Calculated properties

[DFT-PBEsol] TiTaAl4 intermetallic in I-4m2, #119, Sn dopant on an Al site (next to 8 Al and 4 Ti), on 1 of 16 sublattice sites: substitution energy E_sub = 0.8 eV
[DFT-r2SCAN] InGaAsSb in P4mm, #99: lattice constant a = 3.862 angstrom, lattice parameter c = 6.969 angstrom, calculated density = 6.090 g/cc, average nearest-neighbor distance = 2.657 angstrom, minimum interatomic distance = 2.597 angstrom
[MS-PBEl] barium iridium oxide (Ba2IrO4) in I4/mmm, #139, Lu dopant on a Ba site, on 1 of 10 sublattice sites: DOS within ~0.4 eV of EF = 0.429 states/eV per atom
[optB88-vdW] Re2SSeTe2 in P-1, #2: theoretical smallest direct gap = 0.868 eV
[r2SCAN+D3(BJ)] chalcopyrite CuInSe2 in I-42d, Te substituting for In, 1 in 8 (remark: doubtful: it includes the strain energy of another functional's geometry): substitution energy E_sub = 3.0 eV
[DFT-HSE06] YRh2B2C in I4/mmm, #139, (100) surface plane, thickness t = 3.7 Å (remark: doubtful): vacuum work function = 4.1 eV
[PBEsol+DMFT] RuPt5 intermetallic in P4/mmm, #123, (110) surface plane, thickness t = 3.9 Å: theoretical band gap = 0.0 eV
[MACE-MPA-0 (machine-learned potential)] YLu7N4Bi4 in I-42m, #121: formation energy per atom = -1.3 eV per atom
[DFT-r2SCAN] CsAgTeCl6 in P312, #149, (11-20) surface plane, thickness t = 3.5 Å (remark: doubtful: it includes the strain energy of another functional's geometry): surface formation energy = 0.2 J m-2
[DFT-r2SCAN] IrCoNi2Al4 intermetallic in I4mm, #107, neutral Al vacancy (site 1 of 2), vs. pure elements, 32 atoms/cell: E_f = 2.7 eV
[DFT-HSE06] LaPdGa2Al4 intermetallic in P4/mmm, #123, Cu dopant on a Pd site, on 1 of 4 sublattice sites (remark: doubtful: it includes the strain energy of another functional's geometry): substitution energy E_sub = 2.1 eV
[DFT-r2SCAN] Ir2CoNiAl4 in P4/mmm, neutral O interstitial, 32-atom cell, from the pure elements: E_f = -1.3 eV
[r2SCAN+D3(BJ)] magnesium cadmium iodide (MgCdI4) in R-3m, #166, In dopant on a Cd site, on 1 of 4 sublattice sites: lattice constant a = 4.220 angstrom, lattice parameter c = 41.64 angstrom, average distance from the impurity site to the 6 nearest atoms = 3.079 angstrom, per-atom volume change ΔV/V0 = 0.984 %
[DFT-r2SCAN] Sn3AsTe2, (110) thin film, roughly 12 angstroms thick, using the ordered phase's crystallographic axes, outermost tin atoms replaced by hafnium: electron affinity (EA) = 3.8 eV
[DFT-PBEsol] hafnium titanium nickel germanide (HfTiNi2Ge4) in P4mm, #99, neutral antisite Ni on the Hf sublattice, 32 atoms per supercell: DOS within ~0.4 eV of EF = 0.622 states/eV per atom
[HSEsol] lanthanum gold zinc silicide (La2AuZnSi2) in P-6m2, #187, (11-20) surface plane, thickness t = 6.4 Å: theoretical band gap = 0.0 eV